Computed values

- α-cristobalite SiO<sub>2</sub>(101) with a single-silanol density of 4.9 nm⁻², band of the O-C stretch of CH3 bonded to O (the 2nd highest in wavenumber of 3 such; one mode per cell) at the reacting site before the step O-Hf(OMe)3* + H2O → O-Hf(OH)(OMe)2* + MeOH (earlier: Hf(OMe)4 monomer binds at O-H and loses OMe as MeOH), 1.6 nm² supercell: PBEsol (remark: such values missed their lab check in r2SCAN+rVV10) band position (harmonic approximation) 1104 cm⁻¹